We ran ωB97M-V/SMD//B3LYP-D4 on Ge–Si bond oxidation in Ge(OH)F2-SiH3 (SiGe cluster model) by aqueous H2O2 (1 M etchant, +3 explicit H2O, multi-step oxidation) (remark: this method missed its lab check; probably too high, as this functional overestimates saddles with a long O-O bond) and found that its Gibbs energy of the fifth transition state relative to the separated reactants (Ge-O forms, O-O breaks and 3 H transfers, 25 °C) is 43.8 kJ/mol.